First-principles data

[r2SCAN+U+rVV10] rhombohedral Mg2 Mn1 O6 Sn1 [No. 146]: density = 5.17 g/cc, formation energy with respect to competing phases = 58 meV per atom
[DFT (r2SCAN)] Nd4CuMn3P3O4Te [P4/nmm]: density = 6.25 g/cc, formation energy with respect to competing phases = 29 meV per atom
[r2SCAN+rVV10] orthorhombic Cr4 S3 Se3 [No. 36]: density = 4.87 g/cc, formation energy with respect to competing phases = 31 meV per atom, cohesive energy Ec = 4.15 eV per atom
[r2SCAN+rVV10] CdBr2Cl3 [P1], no spin: density = 3.70 g/cc, cohesive energy Ec = 2.08 eV per atom
[DFT (r2SCAN)] orthorhombic Ge1 Si2 Sn1 [No. 63]: density = 4.55 g/cc, formation energy with respect to competing phases = 76 meV per atom, cohesive energy Ec = 4.04 eV per atom, electronic density of states at the Fermi level N(EF) = 0.15 per eV per atom
[DFT (r2SCAN)] MnCoGe2 [Pmmm]: density = 7.43 g/cc, formation energy with respect to competing phases = 99 meV per atom, cohesive energy Ec = 4.01 eV per atom, electronic density of states at the Fermi level N(EF) = 0.32 per eV per atom
[DFT (r2SCAN)] hexagonal Ni1 Si1 V1 [No. 189]: density = 6.25 g/cc, formation energy with respect to competing phases = -55 meV per atom, cohesive energy Ec = 5.28 eV per atom, electronic density of states at the Fermi level N(EF) = 0.11 per eV per atom
[DFT (r2SCAN)] triclinic Cu3 O4 Zr1 [No. 2]: density = 6.43 g/cc, formation energy with respect to competing phases = 68 meV per atom, cohesive energy Ec = 5.31 eV per atom, electronic density of states at the Fermi level N(EF) = 0.08 per eV per atom